CuNb2O6, film, in (100) orientation,, ca. 11 Å thick, in the ordered crystal's own setting, outermost O sites occupied by Se; N12; density of states within about 0.2 eV of the Fermi level: 0.187 states/eV per atom; spin polarisation near the Fermi level: -31.88 %; largest spin moment on one atom: 0.383 μB
Ba4SrTe5 (space group R-3m), As substituting for Te (site 2 of 3), 1 in 20; HSE06; net spin moment of the cell: 1 μB
monoclinic BaBiO3 (space group No. 12), titanium on the bismuth site (site 2 of 2), substitution level 1/6; r²SCAN; substitution energy: -6.28 eV
Y4RuNi3 (space group No. 123), (110) surface, film thickness 11.8 Å; PBEsol; work function: 3.39 eV